r2SCAN run on monoclinic Ni2RhCu5 [C2/m] finished: nearest-neighbour Cu–Cu distance = 2.49 Å, NN Ni–Cu separation = 2.49 Å, NN Ni–Rh separation = 2.53 Å
r2SCAN run on TiVS3 [R-3] finished: NN Ti–S separation = 2.42 Å, NN V–S separation = 2.44 Å
r2SCAN run on tetragonal SrMnAgP [P4/nmm] finished: NN Mn–P separation = 2.43 Å, nearest-neighbour Ag–Ag distance = 2.79 Å, NN Sr–P separation = 3.18 Å
r2SCAN run on RhBiAs [P21/c] finished: NN Rh–As separation = 2.44 Å, NN Rh–Bi separation = 2.75 Å
r2SCAN run on orthorhombic V6IrAl [Amm2] finished: nearest-neighbour V–V distance = 2.54 Å, NN V–Al separation = 2.57 Å, NN V–Ir separation = 2.58 Å
r2SCAN run on tetragonal Sc2NiSi2 [P4/mbm] finished: NN Ni–Si separation = 2.36 Å, NN Sc–Si separation = 2.67 Å
r2SCAN run on rhombohedral Li2BiPuO6 [R-3] finished: NN Li–O separation = 1.98 Å, NN Pu–O separation = 2.00 Å, NN Bi–O separation = 2.33 Å
r2SCAN run on monoclinic Ta8Nb2Pd [C2/m] finished: nearest-neighbour Ta–Ta distance = 2.83 Å, NN Ta–Nb separation = 2.84 Å, NN Ta–Pd separation = 2.84 Å